First-principles data

| Formula | Space group | System | Theory | Remark | Result |
|---|---|---|---|---|---|
| BaLaNO | R3m | - | MACE-MPA-0 (machine-learned potential) | - | shear modulus (Hill average) 41.80 GPa; Young's modulus (Hill average) 107.7 GPa; elastic constant C11 149.1 GPa; elastic constant C12 55.00 GPa; elastic constant C13 49.50 GPa; elastic constant C33 158.7 GPa |
| CaTiSiGeO<sub>7</sub> | P1 | - | DFT-HSE06 | - | density 3.801 g/cm³; mean distance to the nearest neighbour 1.748 Å; lattice constant a 4.691 Å; lattice constant b 5.392 Å; lattice constant c 5.409 Å; mean distance from the Ti site to its 6 nearest neighbours 1.969 Å |
| SnGe<sub>5</sub>Se<sub>5</sub>Te | P2/m | under 2 GPa pressure | DFT-r2SCAN | - | reflectance at 589 nm 74.47 %; refractive index at 589 nm 4.395; extinction coefficient at 589 nm 6.306; refractive index at 193 nm 1.004; extinction coefficient at 193 nm 1.368 |
| TiCu<sub>2</sub>Al | P4/mmm | - | DFT-HSE06 | - | elastic Debye temperature 494.4 K |
| C<sub>11</sub>H<sub>7</sub>AuIN | P-1 | - | rVV10 | - | lowest optical phonon at the zone centre (negative if imaginary) 22.56 cm⁻¹ |
| HfNAt | Pmmn | - | PET-MAD-S 1.6+D3(BJ) (machine-learned potential) | - | bulk modulus 43 GPa |
| Zr<sub>2</sub>Ni<sub>3</sub>Cu<sub>3</sub> | R32 | - | AM05 | - | volume 13.3 Å³ per atom |
| ZnAt2 | I-42d | - | r²SCAN+rVV10 | - | hole mass (harmonic mean over directions) 0.556 m_e |
| C28H30O2S2 | P-1 | at 3 GPa | DD-PBE0 | - | calculated band gap 1.88 eV |
| Mg<sub>2</sub>HfZrN<sub>4</sub> | P2/m | - | r²SCANh | - | calculated smallest direct gap 2.148 eV |
| CSe2 | Cmce | at 3 GPa | RPA@r²SCAN | - | enthalpy relative to the P42/mnm structure -32.24 meV/atom |
| Sr<sub>2</sub>CuPAs | Cmc2<sub>1</sub> | - | DFT-PBEsol | without LO-TO splitting | highest zone-center phonon 341 cm⁻¹ |
| IrFeZn<sub>6</sub> | Pmm2 | - | DFT-r2SCAN | not the ground state | bulk modulus 133 GPa |
| Mo<sub>2</sub>Pt<sub>2</sub>Se<sub>5</sub>Te<sub>3</sub> | Pm | - | DFT-HSE06 | - | calculated band gap 0.00 eV |
| Pb<sub>3</sub>CdTe<sub>4</sub> | Amm2 | - | DFT (LDA) | - | electron effective mass 0.37 electron masses |
| Ba2CaMnO6 | Fm-3m | - | DFT-r2SCAN | - | density of states within about 0.2 eV of the Fermi level 0.890 states/eV per atom; spin polarisation near the Fermi level 99.08 %; largest spin moment on one atom 2.238 μB |
| Sc<sub>4</sub>ZrAg | P4/mmm | - | DFT-PBEsol | - | elastic constant C33 97.20 GPa; elastic constant C44 49.41 GPa; Poisson's ratio (Hill average) 0.295; longitudinal speed of sound in a polycrystal 4.823 km/s; transverse speed of sound in a polycrystal 2.599 km/s; elastic Debye temperature 308.2 K |
| Cu<sub>3</sub>NiAl<sub>6</sub> | Amm2 | - | HISS | - | density of states within about 0.2 eV of the Fermi level 0.299 states/eV per atom |
| B<sub>2</sub>NP | Pmma | - | TASK | - | hole mass (harmonic mean over directions) 0.719 m_e |
| Hf3CdHg2Ga6 | C2/m | at 3 GPa | DFT-r2SCAN | - | calculated band gap 0.00 eV |
| CrFe5Al2 | I4/mmm | -1.2% uniaxial strain along [001] | PET-OMat-S (machine-learned potential) | - | volume 11.3 Å³ per atom |
| Co<sub>2</sub>LiSi | Fm-3m | - | DFT-HSE06 | - | bulk modulus 198 GPa |
| tetragonal SrPbZn₂Cl₈ | I4̄ | lattice parameters set to SrCaZn₂Cl₈ values | DD-r²SCANH | - | calculated band gap 6.72 eV |
| HfTa<sub>2</sub>Pt<sub>2</sub>S<sub>10</sub> | C2/m | +3% (001) biaxial strain | r²SCAN+D3(BJ) | - | volume 20.6 Å³ per atom |